First-principles data

Within HSE06, the (100) surface of WRhNi6 (I4/mmm) (9.1 Å film) is found to have a theoretical band gap of 0.00 eV.
CaPS₃ (C2/m) was studied in HSE06+D3(BJ), where its theoretical band gap equals 3.62 eV.
CdPbOCl₂ (010) (P2₁/c) (t_film = 6.0 Å) was studied in r2SCAN+rVV10, where its theoretical band gap equals 3.82 eV.
CoFeLa₂O₆ (11-20) (R-3) (t_film = 10.9 Å) was studied in r2SCAN, where its theoretical band gap equals 0.81 eV.
Measurements on bulk CoSe2 (pyrite, Pa-3) find a band gap of 0 eV (a metal, no gap). The (100) surface of CoSe2 (C2/m) (8.8 Å film) was studied in HSE06, where its theoretical band gap equals 0.00 eV.
AlGa₅PNAs₄ (Cm) was studied in HSE06, where its theoretical band gap equals 0.52 eV.
The (10-10) surface of EuCdSn (P63mc) (16.9 Å film) was studied in PBEsol, where its theoretical band gap equals 0.00 eV.
Zn₃Cu₂Sc₂ (100) (C2/m) (t_film = 8.3 Å) was studied in r2SCAN+D3(BJ), where its theoretical band gap equals 0.00 eV.